Crystal & Symmetry & System & Method & Remark & Result \\
\hline
CoPd2NiGe4 & Pm & -1.5% biaxial strain in the (001) plane & PBE & - & DOS near E$_F$ (about ±0.2 eV) 0.327 states/eV per atom; strain energy per atom 4.497 meV per atom; ⟨σ$_∥$⟩ (tension positive) -3.176 GPa \\
KLiBi2O6 & R3m & on the lattice of KLiNb2O6 & PBE & - & DOS near E$_F$ (about ±0.2 eV) 1.059 states/eV per atom \\
AlCu$_3$ & Pmmn, No. 59 & - & PBEsol & - & DOS near E$_F$ (about ±0.2 eV) 0.315 states/eV per atom; energy relative to the Pmmm phase -53.65 meV per atom \\
InSbTe3 & R3m & - & PBE+D3(BJ) & doubtful & DOS near E$_F$ (about ±0.2 eV) 0.176 states/eV per atom \\